DFT results

extra H atom at an interstitial site near the amorphous Y₂O₃/amorphous SiO₂ interface (located 5.6 Å inside the amorphous Y₂O₃ layer from interface 2, coordinated by 1 O + 1 Y at charge +1 and by 4 Y at charge -2) was studied in DFT-HSE06 (remark: one site in one model; the H stays a proton, with its electrons on the stack's own atoms; this method missed its lab check), where its 89Y isotropic hyperfine interaction at the main spin-bearing atom, charge state 0 equals -57.4 MHz.